First-principles data

## rutile TiO2 (P42/mnm), Co on Ti's site, charge 0, spin 1/2, about C1 symmetry, nucleus: Ti with 6 O at 1.88 to 2.01 Å, 3.5 Å from the atom with the most spin
HSE06 results
remark: hardly checked against measurements for such a metal; a lower, rearranged state exists
⁴⁷Ti principal hyperfine coupling constant (smallest in magnitude): 0.80 MHz
principal value of A(⁴⁷Ti) with the second-largest magnitude: 0.83 MHz
⁴⁷Ti hyperfine matrix eigenvalue with the largest absolute value: 1.05 MHz
core spin-polarisation contribution to the ⁴⁷Ti Fermi contact term: -0.05 MHz